First-principles data

| crystal | symmetry | case | experiment | functional | remark | calculated energy gap [eV] |
|---|---|---|---|---|---|---|
| PrFe2Ge2 | I4/mmm | sheared by +1.12% between the [100] and [001] axes | - | GGA-PBEsol | - | 0.00 |
| Mn2CoNiGe2 | P-6m2 | - | - | rev-vdW-DF2 | - | 0.00 |
| TiFeTe4 | P2/m | -1% biaxial strain in the (100) plane | - | rVV10 | - | 0.00 |
| Zr2FeAu3 | R-3m | - | - | optB86b-vdW | doubtful | 0.00 |
| KBiO2 | P4mm | - | - | LDA | - | 0.60 |
| Pd3AlPb2Br2 | Imm2 | - | - | WC | - | 0.00 |
| Pd2PtCo3O6 | C2/m | - | - | WC | - | 0.00 |
| ordered In0.25Ga0.75Se | P3m1 | - | - | PBE+D3 | - | 0.53 |
| HgPbO3 | R32 | (0001) in-plane biaxial strain of -1% | - | LAK | - | 0.00 |
| ordered Mg0.5Zn0.5O | Cm | - | Mg0.5Zn0.5O (alloy): band gap 4.5 eV (film) | HSE06@PBE | - | 3.47 |
| TaNbRu2 | P4/mmm | - | - | TPSS | - | 0.00 |
| Sn4S5Te2Se | - | 2D sheet, in-plane ε_xx = ε_yy = +0.5% | - | LDA | - | 0.00 |